First-principles data

r2SCAN predicts that C at an interstitial site near the interface between (11-20)-oriented 4H-SiC and its SiO2 overlayer (0.7 Å into the 4H-SiC from interface 2, bonded to 1 C + 3 Si at charge +2, bonded to 1 C + 3 Si at charge -2, Fermi level at the VBM of 4H-SiC, against graphite) (remark: one site in one model; not converged with the cell's size; its depth differs with its charge; not checked against measurements) has a formation energy of the defect with charge q = +2 of 0.62 eV.